compound	space group	case	method	remark	²⁹Si isotropic hyperfine coupling constant [MHz]	²⁹Si anisotropic hyperfine parameter b (with A∥ = a + 2b) [MHz]
diamond cubic Si	Fd-3m	Ga on Si's site next to Zn on Si's site, charge 0, spin 1/2, about Cs symmetry, nucleus: Si with 3 Si at 2.34 to 2.37 Å and 1 Ga at 2.38 Å, 4.53 Å from the atom with the most spin, mean of 2 alike	r2SCAN on HSE06 geometries	probably depends on the cell's size; the isotropic part lacks core polarization	-4.59	-2.82
beta-Si3N4	P63/m	vacancy of N next to a vacancy of Si, charge 0, spin 1/2, on the N site with 3 Si at a mean 1.73 Å, about Cs symmetry, nucleus: Si with 4 N at 1.71 to 1.75 Å, 1.71 Å from the atom with the most spin, mean of 2 alike	r2SCAN on HSE06 geometries	the isotropic part lacks core polarization	27.9	-1.36
alpha-quartz SiO2	P3221, trigonal	oxygen-site selenium (Se_{O}), charge -1, spin 1/2, about C1 symmetry, nucleus: Si with 3 O at 1.67 to 1.69 Å and 1 Se at 2.43 Å, with the most spin	r2SCAN on HSE06 geometries	this charge is never the stable one; the isotropic part lacks core polarization	-1054	-38.5
Si2N2O	Cmc21	vacancy of Si, charge -3, spin 1/2, about C1 symmetry, nucleus: Si with 2 O at 1.67 Å and 2 N at 1.67 to 1.74 Å, part of the defect, 1.67 Å from the atom with the most spin	HSE06	the isotropic part lacks core polarization	27.8	-2.35
4H-SiC	P63mc, hexagonal	silicon-site nickel (Ni_{Si}), 4H polytype, charge -1, spin 3/2, on the hexagonal site of Si, about C3v symmetry, nucleus: Si with 4 C at 1.85 to 1.90 Å, 3.08 Å from the atom with the most spin, mean of 3 alike	PBEsol on HSE06 geometries	the isotropic part lacks core polarization	-2.13	-0.62